optB88-vdW//rev-vdW-DF2 gives the reaction HCl* → Cl* + H* on Al-terminated θ-CuAl2(001) precovered with 5.5 Cl per nm² (surface cell area 1.46 nm²) (remark: the same calculation in rev-vdW-DF2 missed its lab check on clean surfaces' barriers) a reverse barrier height, E<sub>b</sub>,rev, from products at infinite separation on the surface of 1.23 eV.
r2SCAN+rVV10//rev-vdW-DF2 gives the reaction Al(N(CH3)3)* → Al* + N(CH3)3* on Rh(111) precovered with 9.9 AlCl per nm² (1.01 nm² cell) (remark: the same calculation in rev-vdW-DF2 missed its lab check on clean surfaces' barriers; the layer rearranges into a higher form than its reference, and a lower one may exist; the saddle has no imaginary mode on a rigid slab; the surface itself rearranges; the slab's lower magnetic state isn't used) a reverse barrier height, E<sub>b</sub>,rev, from products at infinite separation on the surface of 1.10 eV.
rev-vdW-DF2 gives CO* dissociation to C* and O* on the Ru(10-15) surface in the presence of preadsorbed oxygen (14.8 atoms/nm²) (surface cell area 1.35 nm²) (remark: this method missed its lab check on clean surfaces' barriers; the surface itself rearranges; the layer rearranges into a higher form than its reference, and a lower one may exist; the barrier may be too high, as the path starts above the reactants' lowest state; the search may have missed a lower arrangement of the layer) a reverse barrier height, E<sub>b</sub>,rev, from products at infinite separation on the surface of 0.79 eV.
r2SCAN+rVV10//rev-vdW-DF2 gives the reaction Ni(Me-amd)2* → Ni(Me-amd)* + Me-amd* on Al/Ni-terminated NiAl(110) precovered with 4.9 CN per nm² (1.64 nm² cell, Me-amd: N,N'-dimethylacetamidinate) (remark: the same calculation in rev-vdW-DF2 missed its lab check on clean surfaces' barriers; the saddle has no imaginary mode on a rigid slab; the barrier may be too low, as DFT didn't follow the whole path) a reverse barrier height, E<sub>b</sub>,rev, from products at infinite separation on the surface of 2.01 eV and an E<sub>TS</sub> − E(gas-phase reactant) of -2.58 eV.
optB88-vdW//rev-vdW-DF2 predicts that the surface reaction CH<sub>3</sub>(a) → CH<sub>2</sub>(a) + H(a) on Ir(111) with CH<sub>3</sub> preadsorbed at 7.8 nm⁻² (surface cell area 1.03 nm²) (remark: the same calculation in rev-vdW-DF2 missed its lab check on clean surfaces' barriers; the layer rearranges into a higher form than its reference, and a lower one may exist; an adsorbed state may be short-lived) has a reverse barrier height, E<sub>b</sub>,rev, from products at infinite separation on the surface of 0.28 eV.
optB88-vdW//rev-vdW-DF2 gives the reaction Sc(cyclo[C(CH2)CHCHCHCH])* → Sc* + cyclo[C(CH2)CHCHCHCH]* on Al/Sc-terminated Al3Sc(111) precovered with 12.1 N per nm² (1.16 nm² cell) (remark: the same calculation in rev-vdW-DF2 missed its lab check on clean surfaces' barriers; the surface itself rearranges; the layer rearranges into a higher form than its reference, and a lower one may exist; the layer rearranges into a lower form than its reference; the layer has a lower arrangement that the search missed; counts from the reactant's rearranged layer; the top may be too high, as its layer is in a higher form than the reactant's; may include a further rebuilding of the surface) a reverse barrier height, E<sub>b</sub>,rev, from products at infinite separation on the surface of 2.70 eV.
rev-vdW-DF2 gives the splitting of surface-bound SiCl<sub>2</sub> into surface-bound SiCl and Cl on the Co/Si-terminated (100) face of CoSi already carrying 10.2 adsorbed oxygen atoms per square nanometer (surface cell area 1.17 nm²) (remark: this method missed its lab check on clean surfaces' barriers; the surface itself rearranges; the layer rearranges into a lower form than its reference; an adsorbed state may be short-lived; the layer has a lower arrangement that the search missed; the saddle has no imaginary mode on a rigid slab; may include a further rebuilding of the surface) a reverse barrier height, E<sub>b</sub>,rev, from products at infinite separation on the surface of 0.72 eV.
RPBE//rev-vdW-DF2 predicts that the reaction HCl* → Cl* + H* on Si-terminated tetragonal MoSi2(112) precovered with 4.8 Cl per nm² (surface cell area 1.24 nm²) (remark: the surface itself rearranges; the layer rearranges into a higher form than its reference, and a lower one may exist) has a reverse barrier height, E<sub>b</sub>,rev, from products at infinite separation on the surface of 1.42 eV, an E<sub>TS</sub> − E(gas-phase reactant) of 1.08 eV and a change in transition-state energy from the clean surface, with both energies relative to the gas of 0.78 eV.
optB88-vdW//rev-vdW-DF2 predicts that the dissociation of adsorbed HCl into adsorbed Cl and H on Mo(110) with 10.7 preadsorbed O atoms per nm² (surface cell area 1.12 nm²) (remark: the same calculation in rev-vdW-DF2 missed its lab check on clean surfaces' barriers; the layer rearranges into a lower form than its reference; the layer has a lower arrangement that the search missed; the saddle is mainly another motion than the bond's breaking) has a reverse barrier height, E<sub>b</sub>,rev, from products at infinite separation on the surface of 1.97 eV.
RPBE//rev-vdW-DF2 predicts that the reaction Ni(iPr-dad)2* → Ni(CH3CH(CH3)NCHCHNC(CH3)CH3)(iPr-dad)* + H* on Ni/Si-terminated NiSi(111) precovered with 13.0 Si per nm² (1.54 nm² cell, iPr-dad: 1,4-diisopropyl-1,4-diazabutadiene) (remark: the surface itself rearranges; the search may have missed a lower arrangement of the layer) has a reverse barrier height, E<sub>b</sub>,rev, from products at infinite separation on the surface of 1.67 eV.
r2SCAN+rVV10//rev-vdW-DF2 gives the reaction Ti(C6H6)2* → Ti(C6H6)* + C6H6* on Si-terminated C54-TiSi2(111) precovered with 17.6 Si per nm² (1.82 nm² cell) (remark: the same calculation in rev-vdW-DF2 missed its lab check on clean surfaces' barriers; the surface itself rearranges; the layer rearranges into a lower form than its reference; an adsorbed state may be short-lived; the layer is metastable; DFT didn't follow the whole path) a reverse barrier height, E<sub>b</sub>,rev, from products at infinite separation on the surface of 1.91 eV.
optB88-vdW//rev-vdW-DF2 gives the reaction RuO4* → RuO3* + O* on Al-terminated RuAl(100) precovered with 16.7 O per nm² (surface cell area 1.07 nm²) (remark: the same calculation in rev-vdW-DF2 missed its lab check on clean surfaces' barriers; the surface itself rearranges; the layer rearranges into a lower form than its reference; an adsorbed state may be short-lived; the layer has a lower arrangement that the search missed; a reactant or product has no intact minimum) a reverse barrier height, E<sub>b</sub>,rev, from products at infinite separation on the surface of 2.44 eV.